Simulation summary

compound, symmetry, system, functional, density of states within about 0.2 eV of the Fermi energy [states/eV per atom]
hcp Ru, P63/mmc, "(10-10) surface, 18.8 Å film", RPBE, 1.113